With B3LYP, we obtain for orthorhombic ZrCl3Br in Pmn21 (with the lattice vectors of SnCl3Br) a computed band gap Eg of 5.42 eV.
Calculations on cubic intermetallic MnCu2Al in Fm-3m (with the lattice vectors of MnNi2Al) with DFT (PBEsol) yield a wavenumber of the lowest-lying optical phonon at the Brillouin zone centre (negative if imaginary) of 181.0 cm-1.